At the PBEsol level, rutile (titanium dioxide) shows a compression modulus of 227 GPa. Measurements on it find a bulk modulus of 215 GPa (rutile).